Computed values

Q: What does kinetic Monte Carlo on PET-MAD (a learned potential) give for O adsorbed on monolayer Ru on Pt(111) after exposure to 14 L of O2 at 400 K?
A: The atomic oxygen coverage Θ is 0.78 ML.

Q: What does PET-OMATPES (a learned potential) give for a Σ5(310) grain boundary in Co, second form, with H in hole 1 and Si in hole 2 and Si in hole 3?
A: The segregation energy normalized by the number of defects is -0.526 eV, the grain boundary formation energy is 0.478 J m-2 and the excess volume per unit area is 1.42 Å.

Task: estimate the PET-MAD (a learned potential) result for a Cu Σ3(111) grain boundary with a vacancy at the loose site.
Answer: segregation energy normalized by the number of defects -1.19 eV and excess volume per unit area -0.000267 Å

Q: What does HSE06 (our DFT code) give for oxygen on Nb(110)?
A: The energy of adsorption of oxygen at 1/4 ML surface coverage is -5.05 eV, the E_ads(O) from 1/4 to 1/2 ML is -4.76 eV, the differential O chemisorption energy (1/2 → 1 ML) is -3.80 eV and the ΔWF at 1/4 ML coverage is -0.21 eV.

Q: What does PET-MAD (a learned potential) give for Si hopping along Pb(for Si³⁺)-O-Si⁴⁺ at a Si(110)/SiO2 interface, model D (across 28: Si-O-Si 158°)?
A: The E_form vs. the atom in crystalline Si is -0.538 eV and the hop reaction energy (EFS − EIS) is -1.71 eV.

Task: estimate the PET-MAD (a learned potential, unrelaxed) result for the In-doped a-Ti0.50(Si,Ge)0.50 contact on Si0.5Ge0.5 (sample 7, dopant on Si site 2 in the film, next to 1 Ge + 3 Si).
Answer: dopant segregation energy referenced to the bulk -0.0409 eV

Task: estimate the PET-MAD (a learned potential) result for the Si-doped W Σ9(114) grain boundary (interstitial site 1).
Answer: segregation energy normalized by the number of defects -1.51 eV and excess volume per unit area 0.814 Å

Q: What does PET-MAD (a learned potential) give for the monolayer Al/Ta(110) surface with adsorbed oxygen?
A: The energy of adsorption of oxygen at 1/4 ML surface coverage is -5.54 eV, the E_ads(O) from 1/4 to 1/2 ML is -5.49 eV, the differential O chemisorption energy (1/2 → 1 ML) is -6.00 eV and the perpendicular stretch frequency ν⊥ of O adatoms at 1/4 ML is 320 1/cm.

Task: estimate the a tunnelling model on r2SCAN (VASP, relaxed) result for In_Si at the a-Ti0.33Si0.67/Si contact (plane 2, site 4, 4 Si neighbours, sample 3).
Answer: log10 of the specific contact resistance in Ω cm² -9.27

Q: What does PET-MAD (a learned potential, unrelaxed) give for the Si/amorphous Ti0.50Si0.50 interface (sample 9) with Al in place of Si at site 1 of layer 2 (neighboring atoms: 2 Ti and 4 Si)?
A: The dopant segregation energy referenced to the bulk is -0.548 eV.

Task: estimate the PET-MAD (a learned potential) result for a Σ13(510) grain boundary in Ir with Cl in hole 1 and Cl for its roomy atom.
Answer: segregation energy normalized by the number of defects -1.68 eV and excess volume per unit area 1.39 Å

Task: estimate the BEEF-vdW (Quantum ESPRESSO) result for O2 on Ru(0001) capped with one atomic layer of Os at 3/4 ML O coverage.
Answer: O2 dissociation barrier 0.73 eV and E_ads(O2, dissociative) -2.59 eV

Q: What does PET-MAD (a learned potential) give for the Na migration path Si(0)-Si(+2)-O at the SiO2-on-Si(001) interface (model A, entry 11, Si-Si spacing 2.33 Å, Si-O-Si angle 138 deg)?
A: The hop reaction energy (EFS − EIS) is -0.896 eV and the activation energy for migration is 0.32 eV.

Q: What does r2SCAN (VASP, relaxed) give for B_Si at the a-Zr0.50Si0.50/Si contact (plane 1, site 1, 4 Si neighbours, sample 3)?
A: The dopant segregation energy referenced to the bulk is -0.493 eV, the change in electron Schottky barrier height is 0.154 eV and the volume change on adding the dopant is -12.5 Å³.

Task: estimate the PET-MAD (a learned potential) result for the Be jump via O-Si⁴⁺-O (Si(110)/SiO2 interface, model C, around site 10, ∠Si-O-Si 135°/133°).
Answer: E_form vs. the atom in crystalline Si 1.38 eV and activation energy for migration 1.37 eV

Task: estimate the PET-MAD (a learned potential) result for a Σ5(310) grain boundary in Mo with C in hole 2 and C for its roomy atom, in a 3-fold cell.
Answer: segregation energy normalized by the number of defects 0.000861 eV and excess volume per unit area 0.385 Å

Task: estimate the LDA (Quantum ESPRESSO, on a learned potential's structure, mesh ang: 48) result for a Σ3(112) grain boundary in Cu with C in hole 1.
Answer: segregation energy normalized by the number of defects -0.401 eV and grain boundary formation energy 0.302 J m-2

Q: What does PET-MAD (a learned potential, unrelaxed) give for substitutional S on Ge site 3, coordinated by 1 Ti, 2 Ge and 2 Si, in atomic layer 1 of the Si0.5Ge0.5/amorphous Ti0.50(Si,Ge)0.50 interface (sample 17)?
A: The dopant segregation energy referenced to the bulk is -1.15 eV.

Q: What does PET-MAD (a learned potential, unrelaxed) give for the Si/amorphous Mo0.33Si0.67 interface (sample 1) with In in place of Si at site 4 of layer 2 (neighboring atoms: 1 Mo and 2 Si)?
A: The dopant segregation energy referenced to the bulk is -0.213 eV.

Task: estimate the PET-MAD (a learned potential, unrelaxed) result for substitutional Al on Ge site 4, coordinated by 1 Ti, 1 Ge and 3 Si, in atomic layer 3 of the Si0.5Ge0.5/amorphous Ti0.33(Si,Ge)0.67 interface (sample 4).
Answer: dopant segregation energy referenced to the bulk -0.182 eV

Task: estimate the r2SCAN result for substitutional Sn on Si site 3 (7 Ti and 3 Si neighbors) in the film of the amorphous Ti0.50Si0.50/Si contact (sample 14).
Answer: volume change on adding the dopant 6.71 Å³, energy left over after taking out the dopant atom 0.00037 eV and residual volume change after dopant removal (absolute value) 0.30 Å³

Q: What does r2SCAN (our DFT code, on VASP's structure) give for B for Ge in plane 1 (site 3, with 1 Ti, 2 Ge and 1 Si as neighbours) at a contact of amorphous Ti0.33(Si,Ge)0.67 on Si0.5Ge0.5, sample 2?
A: The dopant segregation energy referenced to the bulk is 0.563 eV and the change in electron Schottky barrier height is -0.145 eV.

Task: estimate the r2SCAN result for a (10-14) grain boundary in Ru.
Answer: grain boundary formation energy 1.83 J m-2, excess volume per unit area 0.202 Å and specific GB resistivity γ 0.5944 fΩ m²

Q: What does PET-MAD (a learned potential) give for the Σ5(310) boundary of cobalt with both its expanded and its compressed atomic site left vacant?
A: The segregation energy normalized by the number of defects is -1.67 eV, the grain boundary formation energy is 1.78 J m-2 and the excess volume per unit area is 0.0777 Å.

Task: estimate the PET-MAD (a learned potential) result for oxygen on a monolayer of V on V on Ru(0001) at -4.9% strain.
Answer: energy of adsorption of oxygen at 1/4 ML surface coverage -6.24 eV, E_ads(O) from 1/4 to 1/2 ML -5.52 eV, differential O chemisorption energy (1/2 → 1 ML) -4.45 eV and perpendicular stretch frequency ν⊥ of O adatoms at 1/4 ML 557 1/cm

Q: What does a tunnelling model on r2SCAN (our DFT code, unrelaxed) give for Ga_Si at the a-Co0.50Si0.50/Si contact (plane 3, site 1, 4 Si neighbours, sample 3)?
A: The log10 of the specific contact resistance in Ω cm² is -9.37.

Q: What does OrbMol (a learned potential, on PBE0 structures) give for H2(H3C)Si-CF2CF3 (C2F4 elimination)?
A: The Ea is 2.287 eV and the net energy change on reaction is 0.251 eV.

Task: estimate the PET-MAD (a learned potential) result for O/Nb/Pt/Nb(110).
Answer: energy of adsorption of oxygen at 1/4 ML surface coverage -6.16 eV, E_ads(O) from 1/4 to 1/2 ML -5.63 eV, differential O chemisorption energy (1/2 → 1 ML) -5.05 eV and perpendicular stretch frequency ν⊥ of O adatoms at 1/4 ML 476 1/cm

Task: estimate the PET-MAD (a learned potential) result for the O–P–O diffusion pathway for fluorine around site 31 in P-substituted amorphous SiO2 (P in place of Si⁴⁺, model E, Si–O–Si angles of 120° and 120°).
Answer: E_form vs. the atom in crystalline Si -0.724 eV and activation energy for migration 1.44 eV

Task: estimate the PET-MAD (a learned potential) result for O/Ni(1 ML)/Cu(111) (ε = +4%).
Answer: energy of adsorption of oxygen at 1/4 ML surface coverage -4.11 eV, E_ads(O) from 1/4 to 1/2 ML -3.30 eV, differential O chemisorption energy (1/2 → 1 ML) -1.73 eV and perpendicular stretch frequency ν⊥ of O adatoms at 1/4 ML 458 1/cm

Q: What does r2SCAN (VASP, relaxed, spin orbit: False) give for In for Si in plane 4 (site 4, with 4 Si as neighbours) at a contact of amorphous Ni0.50Si0.50 on Si, sample 3?
A: The dopant segregation energy referenced to the bulk is -0.127 eV, the change in electron Schottky barrier height is 0.335 eV and the volume change on adding the dopant is 4.88 Å³.

Task: estimate the PET-MAD (a learned potential) result for O on the Pd(111)-supported Ir monolayer with an interlayer of V (slab strained by +2.5%).
Answer: energy of adsorption of oxygen at 1/4 ML surface coverage -2.20 eV, E_ads(O) from 1/4 to 1/2 ML -1.96 eV, differential O chemisorption energy (1/2 → 1 ML) -0.91 eV and perpendicular stretch frequency ν⊥ of O adatoms at 1/4 ML 455 1/cm